Computed values

c-Si, pair made of substitutional Ga and substitutional Au, charge -1, spin 1/2, about Cs symmetry, nucleus: Si with 4 Si at 2.32 to 2.36 Å, 4.69 Å from the atom with the most spin, mean of 2 alike / HSE06 (remark: the isotropic part lacks core polarization) / weakest principal silicon-29 hyperfine coupling: -11.4 MHz / median-magnitude eigenvalue of A(²⁹Si): -11.4 MHz / largest-magnitude principal value of the ²⁹Si hyperfine tensor: -18.9 MHz